At the r2SCAN-D4/SMD//B3LYP-D4 with no outer waters level, the conversion of singlet distorted octahedral [Sc(OH)3(H2O)3] to singlet trigonal bipyramidal [Sc(OH)3(H2O)2] in aqueous solution (reaction balanced with liquid water) (remark: not checked against measurements) shows a standard Gibbs energy change at 25 °C of 12.9 kJ/mol. At the ωB97M-V/SMD//B3LYP-D4 with no outer waters level, the aqueous conversion of [Cu(C2H3O2)2(H2O)3] (square pyramidal, doublet, ligand bound by 2 carboxyl O) to [Cu(C2H3O2)2(H2O)4] (octahedral, doublet, ligand bound by 2 carboxyl O) (balanced by liquid water; ligand, in any protonation state: acetate) (remark: not checked against measurements) shows a standard Gibbs energy change at 25 °C of 8.8 kJ/mol. At the PBE0-D3(BJ)/SMD//B3LYP-D4 with no outer waters level, the octahedral-to-trigonal-bipyramidal conversion [SiF4(H2O)2] → [SiF4(H2O)] in water (both S = 0) (reaction balanced with liquid water) (remark: not checked against measurements) shows a standard Gibbs energy change at 25 °C of 4.9 kJ/mol. At the PBE0-D3(BJ)/SMD//B3LYP-D4 with no outer waters level, the aqueous conversion of [Ga(C10H12N2O8)]⁻ (distorted octahedral, singlet, ligand bound by 2 amine N and 4 carboxyl O) to [Ga(C10H12N2O8)(H2O)]⁻ (octahedral, singlet, ligand bound by 2 amine N and 3 carboxyl O) (balanced by liquid water; ligand, in any protonation state: ethylenediaminetetraacetate) (remark: not checked against measurements) shows a standard Gibbs energy change at 25 °C of 22.0 kJ/mol.